Task: estimate the ωB97X-D3(BJ) result for the product complex of the gas-phase ligand exchange Al(CH3CH(CH3)O)(CH3)2 + AlH3 → AlH(CH3CH(CH3)O)(CH3) + AlH2(CH3) (spin multiplicity 1).
Answer: O-Al Mayer bond order (additional bond between the two reactants) 0.64 and total Hirshfeld charge on the first reactant's atoms 0.03 e